DFT results

With transition-state theory on optB88-vdW//r²SCAN+rVV10, we obtain for the reaction O-[C3H9Si]* + Hf(NO3)4 → O-Hf(NO3)3* + [C3H9Si]NO3 at a full inhibitor layer of (dimethylamino)trimethylsilane (bound by SiMe3(NMe2) + H* → SiC3H9* + C2H7N; 2.8 per nm²) on amorphous SiO2 with 4.1 OH per nm² (1.45 nm² cell, gas at 10 Pa) (remark: not checked against measurements; one patch of a glass that a learned potential made; the slab has a lower form; with estimated vibrations) an Arrhenius activation energy at 250 °C, relative to the adsorbed state of 1.97 eV, a log10[k(250 °C)/s⁻¹] for the adsorbed precursor state reacting of -7.4, a log10 k_r (reverse reaction, k_r in s⁻¹) at 250 °C of 5.5 and a lg of the reactive collision probability at the surface at 250 °C of -17.2. With transition-state theory on ωB97M-V//r²SCAN+rVV10, we obtain for the reaction [C4H9O3P]H* + HfCl4 → [C4H9O3P]HfCl3* + HCl at a full inhibitor layer of butylphosphonic acid (bound by BuPO3H2 + OH* → PC4H10O3* + H2O; 3.4 per nm²) on amorphous MoO3 with 4.1 OH/nm² (model of the native oxide on Mo) (lateral cell area 1.46 nm², under 10 Pa of gas) (remark: not checked against measurements; a structure isn't fully relaxed; from a constrained structure, not a true saddle; one patch of a glass that a learned potential made; with estimated vibrations) an Arrhenius activation energy at 250 °C, relative to the adsorbed state of 0.52 eV and a log10[k(250 °C)/s⁻¹] for the adsorbed precursor state reacting of 8.1. With transition-state theory on HSE06-D3(BJ)//r²SCAN+rVV10, we obtain for the reaction Si-H* + Ru(cymene)(chd) → Si-Ru(cymene)(chd·H)* (Ru(cymene)(chd) = (1,3-cyclohexadiene)(p-cymene)ruthenium) on Si(100)-(2×1) with H-Si-Si-H surface dimers (one H per dimer atom) (lateral cell area 1.18 nm², under 10 Pa of gas) (remark: r2SCAN+rVV10 missed its lab check on sticking probabilities; a lower path may exist; crowded by its periodic images; the saddle covers only part of the step; with estimated vibrations) an Arrhenius activation energy at 250 °C, relative to the adsorbed state of 1.61 eV, a log10[k(250 °C)/s⁻¹] for the adsorbed precursor state reacting of -2.2 and a log10(forward TOF / s⁻¹) at 250 °C, without the back reaction of -8.4. Calculations on the reaction [C2H3O2]* + Mo(MeCp)(CO)2(NO) → [C2H3O2]Mo(MeCp)(CO)(NO)* + CO (Mo(MeCp)(CO)2(NO) = dicarbonyl(methylcyclopentadienyl)(nitrosyl)molybdenum) at a full inhibitor layer of acetic acid (bound by AcOH + NH2* → C2H3O2* + NH3; 4.3 per nm²), less one molecule per cell, on a-Si3N4 surface bearing 4.3 NH2 groups and 4.3 NH groups per nm² (lateral cell area 1.16 nm², under 10 Pa of gas) with transition-state theory on r²SCAN+rVV10 (remark: not checked against measurements; its edge-sharing tetrahedra may be unusually reactive; one patch of a glass that a learned potential made; the slab has a lower form; with estimated vibrations) yield an Arrhenius activation energy at 250 °C, relative to the adsorbed state of 1.64 eV, a log10 of the pre-exponential factor for the reaction from the adsorbed state in s⁻¹ at 250 °C of 13.0, a log10[k(250 °C)/s⁻¹] for the adsorbed precursor state reacting of -2.8, a log10 k_r (reverse reaction, k_r in s⁻¹) at 250 °C of 8.3, an Arrhenius activation energy for desorption of the gaseous product at 250 °C of 0.21 eV and a log10(A_des / s⁻¹) for the gaseous product at 250 °C of 13.8.